At the r2SCAN meta-GGA level, TiMn₃Ga₂C₂ [P3m1] shows a 3d-projected electron count per Ti site in the occupied bands of 2.9, a normalized first moment of the occupied Ti 3d projected density of states about EF of -2.60 eV, a 3d-projected electron count per Mn site in the occupied bands of 5.6, a normalized first moment of the occupied Mn 3d projected density of states about EF of -2.99 eV, a 4s-projected electron count per Ga site in the occupied bands of 1.2 and a normalized first moment of the occupied Ga 4s projected density of states about EF of -6.62 eV.
At the r2SCAN+rVV10 level, Ca₂LaYSe₄ [P2/m] shows a 5d-projected electron count per La site in the occupied bands of 2.2, a 4f-projected electron count per La site in the occupied bands of 0.2, a normalized first moment of the occupied La 4f projected density of states about EF of -2.97 eV, a 4d-projected electron count per Y site in the occupied bands of 2.1, a 4p-projected electron count per Se site in the occupied bands of 4.9 and a normalized first moment of the occupied Se 4p projected density of states about EF of -4.57 eV.
According to r2SCAN meta-GGA, Au₇Zn₃ [C2/m] has an interband ε2 averaged over 800–2500 nm of 31.
According to r2SCAN+U+rVV10, Ti₂IBrCl₂ [Pmn2₁] has an E above hull of 22 meV/atom, a density of 3.69 g/cm^3 and a formation energy E_f calculated with spin–orbit coupling (SOC) of -1.534 eV per atom.